Calculated properties

r2SCAN molecular dynamics run on cubic GaSb in F-43m, knocked-on antimony atom, bonded to 4 Ga, 144-atom cell at 0 K, kicked about 3° off [-1-1-1], 3° from pointing at a bonded neighbour, on a line that passes 0.1 Å from the Ga atom 2.6 Å ahead, one trajectory after a recoil of 8.29 eV finished: residual Ga vacancy count = 1, residual Sb vacancy count = 0.00, total number of atoms left in interstitial, off-lattice or antisite positions = 1, number of atoms relocated to another lattice site of their own species = 0.00, final PKA distance d_final from its starting site = 0.3 Å